Formula, Space group, Theory, Remark, B/G, P-wave velocity VP [km/s], S-wave velocity VS [km/s], Mean sound velocity vm [km/s], Debye characteristic temperature [K], Theoretical minimum κL [W/(m·K)]
HfPt9Ga2, P4/mmm, r²SCAN, "metallic, and in good metals electrons carry most of the heat", 2.88, 4.33, 2.11, 2.37, 284, 0.77